{"formula": "bond scission of adsorbed MoI2 that gives MoI* and I* on molybdenum (111)", "xc": "optB88-vdW//rev-vdW-DF2", "remark": "the same calculation in rev-vdW-DF2 missed its lab check", "transition-state energy relative to the adsorbed reactant [eV]": 0.32}
{"formula": "the reaction Ru(chd)(CO)3* → Ru(CO)3* + chd* on Ru(0001) precovered with 10.1 H per nm²", "case": "1.59 nm² cell, chd: 1,3-cyclohexadiene", "xc": "RPBE//rev-vdW-DF2", "remark": "the barrier may be too high, as the path starts above the reactants' lowest state; the search may have missed a lower arrangement of the layer; only an estimate, as no saddle converged", "transition-state energy relative to the adsorbed reactant [eV]": 1.82, "ETS relative to the gas-phase reactant [eV]": 1.34}